Formula, Space group, System, Method, Remark, Result
Pb₄MgS₄Se, Imm2, -, PET-MAD-S 1.6 (machine-learned potential), -, formation energy from the elements -0.8 eV atom⁻¹
In₅N₃P₂, R3m, "neutral P vacancy (site 1 of 2), periodic cell with 30 atoms", mBEEF, -, mean density of states in a window of roughly ±0.4 eV centred on EF 0.123 states/eV per atom
Ti₃Ta₅C₈, C222, "neutral Ti-on-Ta antisite defect (site 2 of 4), 32-atom cell, chemical potentials of the pure elements", OFR2, doubtful: it includes the strain energy of another functional's geometry, energy of formation -0.7 eV
W₄SrO₁₂, Im-3m, "neutral native W interstitial, 34-atom cell, chemical potentials of the pure elements", DFT-PBEsol, doubtful: the cell's symmetry or starting geometry may have kept it from a lower structure, energy of formation 5.4 eV
NbTiO₄, -, "(110)-oriented film, ~7 Å slab cut parallel to {100} of the tetragonal parent structure, with Se occupying the outermost O sites", DFT-PBEsol, -, mean density of states in a window of roughly ±0.2 eV centred on EF 0.439 states/eV per atom
Ni₃Mn₂Si, P6₃/mmc, -, DFT-PBEsol, -, unit-cell parameter a 4.695 angstrom; c lattice constant 7.266 angstrom
Sc₂Y₂CSb₂ (100) surface, I4/mmm, slab thickness = 4.4 Å, DFT-PBEsol, -, mean density of states in a window of roughly ±0.2 eV centred on EF 1.235 states/eV per atom
TiMnGa4, P4/mmm, "Nb substituting for Ti, 1 in 4", DFT-PBEsol, -, substitution energy 0.8 eV
SnAlSc₆, P4/mmm, "neutral Al-on-Sn antisite defect, 32-atom cell, chemical potentials of the pure elements", DFT (r2SCAN), -, energy of formation 0.7 eV
HfSn3SSe7, P3m1, "neutral Se vacancy (site 4 of 7), 36-atom cell, from the pure elements", MACE-MPA-0+D3(BJ) (machine-learned potential), -, energy of formation 1.3 eV
Pt2Pd3Zn2, -, "(100) film, about 13 Å thick (on the ordered crystal's own axes)", hybrid DFT (HSE06), -, mean density of states in a window of roughly ±0.2 eV centred on EF 0.509 states/eV per atom
Ag4SiO4, P42/n, -, hybrid DFT (HSE06), -, calculated widest gap in the density of states around EF 1.983 eV; calculated HOMO-LUMO energy gap ΔEHL 1.983 eV